Computed values

According to PBE+D3(BJ), MgPbZn2Te4 [P-4m2] has a formation energy of -0.37 eV/atom.
According to SevenNet-0 (machine-learned potential), Cs2LaTa2O8 [P4/mmm] has a formation energy of -2.62 eV/atom.
According to DFT (PBEsol), In7Cu3Ni4 [P3m1, trigonal] (remark: doubtful) has a formation energy of 0.25 eV/atom.
According to DFT (PBE), Mg4As2O9 [P-3c1, trigonal] has a formation energy of -2.03 eV/atom.
At the DFT (PBEsol) level, Sn4GeSi3 [R3m, rhombohedral] shows a formation energy of 0.18 eV/atom.
According to r²SCAN+D3(BJ), In2SeS [R3m, rhombohedral] (remark: doubtful: it includes the strain energy of another functional's geometry) has a formation energy of -0.71 eV/atom.
According to DFT (r2SCAN), SnSiO4 [P2, monoclinic] (remark: doubtful: it includes the strain energy of another functional's geometry) has a formation energy of -2.25 eV/atom.
At the revPBE level, α-nickel(II) sulfide [P6_3/mmc, hexagonal] shows a formation energy of -0.18 eV/atom. As measured, it has a formation enthalpy of -92.8 kJ/mol (NiAs type, 298 K).
At the rev-vdW-DF2 level, Ga4SeTe5 [R-3m, rhombohedral] shows a formation energy of -0.20 eV/atom.
According to optB86b-vdW, cadmium iodide [R-3m, rhombohedral] (remark: doubtful: it includes the strain energy of another functional's geometry) has a formation energy of -0.90 eV/atom. In the lab, CdI2 (CdI2 type, P-3m1) shows a formation enthalpy of -204 kJ/mol.
At the PET-OMat-S (machine-learned potential) level, Ni2SrGe2 [I4/mmm, tetragonal] shows a formation energy of -0.51 eV/atom.
At the optB88-vdW level, SiGe [P6_3/mmc, hexagonal] shows a formation energy of 0.46 eV/atom.
At the DFT (PBE) level, PbGeSTe [R3m, rhombohedral] (remark: doubtful: it includes the strain energy of another functional's geometry) shows a formation energy of -0.27 eV/atom.
According to revPBE, Ba2LaRu3O9 [P-3m1] (remark: doubtful: it includes the strain energy of another functional's geometry) has a formation energy of -1.75 eV/atom.
According to PET-OMat-S (machine-learned potential), Hg5S4Se [Cm, monoclinic] has a formation energy of -0.14 eV/atom.
According to RPBE, cesium hexafluoroplatinate(IV) [P-3m1, trigonal] (remark: doubtful: it includes the strain energy of another functional's geometry) has a formation energy of -2.15 eV/atom.